Computed values

| Formula | System | Theory | Remark | Result |
|---|---|---|---|---|
| reaction Ta(N(CH3)2)5(g) + 3/2 [AlI3]2(g) + 2 H2(g) → Al3Ta(s) + 5 CH3NCH2(g) + 9 HI(g) | - | ωB97M(2) with measured sublimation enthalpies and rev-vdW-DF2's formation energy of the solid | the same calculation in ωB97M-V missed its lab check | ΔH_rxn(298 K) 15.69 eV |
| a-Al2O3 functionalized with OH at 7.2 groups/nm² | F atom (bonded to Al of the surface; accepting an H bond from O) of reacted F2 (split into 2 × F (on Al)), coverage 0.90 per nm² | HSE06 ΔSCF on r2SCAN+rVV10 geometries | not checked against measurements; one small patch, and a learned potential made the glass; the surface is metastable, as it has a lower form; other products may be lower | F 1s binding energy shift relative to F bonded to F in gas-phase F2 -5.57 eV |
| gaseous TiF2⁻ | doublet, anion of: titanium difluoride | ωB97X-D3(BJ) | - | Ti partial atomic charge (Hirshfeld) -0.25 e; q_Hirshfeld per F atom -0.38 e; Hirshfeld spin population ρ_spin(Ti) 1.01; Hirshfeld spin population on each F atom -0.01 |
| CF3C(O)CC(CF3)O* dissociation to CF2C(O)CC(CF3)O* + F* at the (211) surface of rhodium | - | harmonic transition-state theory on rev-vdW-DF2 | this method missed its lab check on barriers | 200 °C forward rate constant, log10(k/s⁻¹) 4.7; 300 °C forward rate constant, log10(k/s⁻¹) 6.2; 400 °C forward rate constant, log10(k/s⁻¹) 7.3; base-10 logarithm of the per-site reverse rate constant in s⁻¹ at 300 °C and unit coverages -2.5 |
| water-induced Si–Ge bond scission in aqueous Si(GeH3)(OH)2-GeH3 (a molecular model of SiGe) | 3 further explicit waters, in pure water, an alternative to the lowest path found, direct path with no adduct | ωB97M-V/C-PCM//B3LYP-D4 | this method missed its lab check; ωB97M-V's barriers for Ge and SiGe are far above those from measured etch rates | Gibbs free energy of activation ΔG‡ at 25 °C for the greatest climb from the reactants or any previously reached minimum 86.7 kJ mol⁻¹ |
| polar orthorhombic ZrO2 (space group Pca2_1) with 6.25% of the cations replaced by Sc and 3.12% of the anions replaced by F | stress-free, one quasi-random Zr30Sc2O62F2 cell | HSE06 | not checked against measurements | theoretical energy gap (counting any defect levels) 5.6 eV |
| 3C-carborundum | chlorine incorporated on the carbon sublattice (Cl_C), 3C polytype, charge +2, spin 1/2, about Td symmetry, nucleus: Si with 3 C at 1.82 Å and 1 Cl at 2.31 Å, with the most spin, mean of 4 alike | r2SCAN on HSE06 geometries | the cell is far too small for this state; the isotropic part lacks core polarization | ²⁹Si isotropic hyperfine coupling constant -21.3 MHz; axial spin-dipolar term b of the ²⁹Si A-tensor (A∥ = a_iso + 2b) -7.33 MHz |
| the first transition state in the aqueous cleavage of the Si-Si bond of SiH-Si at a corner of a ten-atom cage cut from silicon and capped with H, as on a (111) face (a cluster model of silicon) by OH⁻ | 3 further explicit waters, etchant at 1 mol/L, direct path with no adduct; at this point: Si-O forms, Si-Si breaks and H transfer | B3LYP-D4/C-PCM | - | interatomic distance r(Si-Si) for the bond to the departing group 2.460 angstrom; magnitude of the imaginary frequency ν‡ 424 1/cm; length of the partially formed Si-O bond 2.158 angstrom; forming bond–leaving group bond angle 174 deg |
| wurtzite Ga0.75Sc0.25N with Y on 8.33% of the cation sites | stress-free, one quasi-random Ga32Sc12Y4N48 cell, uniform polarization reversal through the layered hexagonal structure | PBEsol | the same calculation in r2SCAN+rVV10 missed its lab check; real films switch at far lower fields | forward intrinsic coercive field (maximum-slope estimate from the switching path) 19.4 MV/cm; intrinsic switching field from the maximum slope of the energy path, backward 18.8 MV/cm |
| interstitial H in a non-crystalline In-Ga-Zn mixed oxide (In:Ga:Zn = 2:1:1 by moles of metal) | - | DD-PBE0 | a learned potential made the glass; not checked against measurements | site-to-site standard deviation of the minimum single-hop proton migration barrier to another O, q = +1 0.28 eV |
| bixbyite scandium sesquioxide | oxygen-vacancy-assisted migration of oxygen-site nitrogen, path: the lowest for long-range travel, charge +1 | PBEsol | a rival form or path lies close; not checked against measurements | lowest eigenvalue of the saddle-point elastic dipole tensor relative to the orientation-averaged ground state (positive for lattice expansion) -0.6 eV; intermediate principal value of the saddle-point elastic dipole tensor relative to the orientation-averaged ground state (positive = expansive) 3.4 eV; max. principal value of the migration dipole tensor, transition state minus orientational average of the ground state (> 0 for expansion) 10.2 eV |
| SiClI3 adsorbed on Si-terminated IrSi(011) (axes b < a < c) | - | r2SCAN+rVV10//rev-vdW-DF2 | the same calculation in rev-vdW-DF2 missed its lab check on binding energies; some starts fell apart, so it may be short-lived | harmonic Gibbs free energy of adsorption at 10 Pa and 200 °C 0.38 eV; harmonic Gibbs free energy of adsorption at 10 Pa and 300 °C 0.64 eV; harmonic Gibbs free energy of adsorption at 10 Pa and 400 °C 0.90 eV |